r2SCAN gives NaSrYH6 (P-6) a computed VBM–CBM gap of 3.57 eV.

r2SCAN gives chalcopyrite SnCdAs2 a computed VBM–CBM gap of 0.00 eV. As measured, it has a band gap of 0.26 eV (chalcopyrite).